Calculated properties

DFT-r2SCAN predicts that Cr5As4 in I4/m has a largest spin magnetic moment in an atom-centered sphere of 2.77 μ_B.
r2SCAN+U gives MgMn4O8 in R-3m a largest spin magnetic moment in an atom-centered sphere of 4.16 μ_B.
r2SCAN+U gives CuPdPt2O6 in Cmmm a largest spin magnetic moment in an atom-centered sphere of 0.69 μ_B.
r2SCAN+U predicts that Sr2NiPdO5 in Cmc21 has a largest spin magnetic moment in an atom-centered sphere of 1.60 μ_B and an altermagnetic stabilisation energy, min E_other − min E_AM of -14 meV per magnetic atom.
r2SCAN+U predicts that YNi(SO4)(OH)3 in Pnma has a largest spin magnetic moment in an atom-centered sphere of 1.71 μ_B, a splitting between spin-up and spin-down bands averaged over the top 1 eV of filled states of 0.008 eV, a mean spin splitting ⟨ΔE_s⟩ of the empty bands (lowest 1 eV) of 0.005 eV and an altermagnetic stabilisation energy, min E_other − min E_AM of 0.0 meV per magnetic atom.
r2SCAN+U+rVV10 predicts that FeSi2O6 in C2/c has a largest spin magnetic moment in an atom-centered sphere of 3.32 μ_B and an altermagnetic stabilisation energy, min E_other − min E_AM of -88 meV per magnetic atom.
r2SCAN+U gives FePO4·H2O in C2/c a largest spin magnetic moment in an atom-centered sphere of 3.99 μ_B and an altermagnetic stabilisation energy, min E_other − min E_AM of -0.9 meV per magnetic atom.
DFT-r2SCAN gives EuNi2Ge2 in I4/mmm a largest spin magnetic moment in an atom-centered sphere of 6.72 μ_B.
DFT-r2SCAN predicts that antiperovskite Mn3IrN has a largest spin magnetic moment in an atom-centered sphere of 3.18 μ_B.
r2SCAN+rVV10 predicts that Cs2HgTcCl6 in R-3m has a largest spin magnetic moment in an atom-centered sphere of 2.09 μ_B.
DFT-r2SCAN predicts that Ti4Fe4Si7 in I4/mmm has a largest spin magnetic moment in an atom-centered sphere of 1.56 μ_B and an altermagnetic stabilisation energy, min E_other − min E_AM of -16 meV per magnetic atom.
r2SCAN+U gives K2Cu3(SeO3)4 in P-1 a largest spin magnetic moment in an atom-centered sphere of 0.73 μ_B.
DFT-r2SCAN gives MnPd2Zn in I4/mmm a largest spin magnetic moment in an atom-centered sphere of 4.10 μ_B.
r2SCAN+U+rVV10 predicts that Bi2CoO3(SO4) in Pbcm has a largest spin magnetic moment in an atom-centered sphere of 2.57 μ_B, a splitting between spin-up and spin-down bands averaged over the top 1 eV of filled states of 0.002 eV, a mean spin splitting ⟨ΔE_s⟩ of the empty bands (lowest 1 eV) of 0.008 eV and an altermagnetic stabilisation energy, min E_other − min E_AM of 0.0 meV per magnetic atom.
r2SCAN+rVV10 predicts that C15H10MnO7 in C2/c has a largest spin magnetic moment in an atom-centered sphere of 4.19 μ_B, a splitting between spin-up and spin-down bands averaged over the top 1 eV of filled states of 0.010 eV, a mean spin splitting ⟨ΔE_s⟩ of the empty bands (lowest 1 eV) of 0.011 eV and an altermagnetic stabilisation energy, min E_other − min E_AM of 0.0 meV per magnetic atom.
r2SCAN+U predicts that Tl4PbPu3O12 in Im-3m has a largest spin magnetic moment in an atom-centered sphere of 1.97 μ_B.